At the r2SCAN+rVV10 level, UIBr3 [C2/m] shows a hole eff. mass (b direction) of 8.4 mₑ and a hole effective mass along the a axis of 13 mₑ. At the r2SCAN+rVV10 level, SrLaTe₂ [R-3m, no. 166] shows an unscreened free-electron (Drude) plasma energy of 3.56 eV, a minimum unscreened plasma energy over polarizations of 3.13 eV, a lowest bulk plasmon energy of 10.20 eV, a solar absorptance of an opaque sample of 68 %, a daylight transmission at 10 nm thickness of 83 % and a hyperbolic spectral bandwidth Δ(ħω) of 0.00 eV. At the r2SCAN level, Cu₅ZnAl₄ [P4/mmm, no. 123] shows a Cu 3d PDOS per atom integrated over occupied states of 9.7, a centroid of the occupied Cu 3d PDOS (EF = 0) of -4.45 eV, a Zn 3d PDOS per atom integrated over occupied states of 10, a centroid of the occupied Zn 3d PDOS (EF = 0) of -8.10 eV, an Al 3p PDOS per atom integrated over occupied states of 2.6 and a centroid of the occupied Al 3p PDOS (EF = 0) of -4.90 eV. According to r2SCAN, La2Pd4AgZn3 [P-4m2] has a Bader partial charge averaged over La sites of 1.60 e, a Bader partial charge averaged over Pd sites of -0.81 e, a Bader partial charge averaged over Ag sites of -0.26 e and a Bader partial charge averaged over Zn sites of 0.10 e.